First-principles data

amorphous InGaZnO4 of low density (4.75 g/cm³), Zn atom (neighbours O at 1.89, 1.91 and 2.20 Å; H at 1.65 Å; nearest metal Ga at 2.96 Å; 1.65 Å from the defect) at an O vacancy holding one H (charge +1; as H on metal; the missing O was bonded to 1 In, 1 Ga and 2 Zn; nearest metals Zn at 1.7 Å, Zn at 1.9 Å, Ga at 2.2 Å, In at 2.5 Å and Zn at 3.1 Å) / LAK on r²SCAN geometries (remark: such values missed their lab check; a learned potential made the glass) / electric quadrupole interaction constant C_Q(⁶⁷Zn) 31.3 MHz / η (EFG) 0.68